Simulation summary

According to AK13, monoclinic SrCaFeN₂ (No. 12) (-2.25% strain along [100], no Poisson relaxation) has a calculated energy gap of 0.89 eV.

At the v2-sregTM level, monoclinic ordered Zr₀.₇₅Hf₀.₂₅Se₀.₅Te₁.₅ (No. 10) ((010) in-plane biaxial strain of -1.2%) shows a calculated energy gap of 0.00 eV.